Calculated properties

Calculations on MgIn2 (C2/c) with r2SCAN (remark: doubtful) yield a ΔE_f of -0.1 eV/atom.
Calculations on AgCuBr6 (R-3) with rSCAN (remark: doubtful: it includes the strain energy of another functional's geometry) yield a ΔE_f of -0.2 eV/atom.
Calculations on NbB2 (Pmmn) with PBEsol yield a ΔE_f of -0.3 eV/atom. When NbB2 (P6/mmm) is measured, the formation enthalpy is -251.2 kJ/mol, or -0.8678 eV/atom (298 K).
Calculations on MgNb2B6 (P6/mmm) with PET-OMAD-S (machine-learned potential) yield a ΔE_f of -0.6 eV/atom.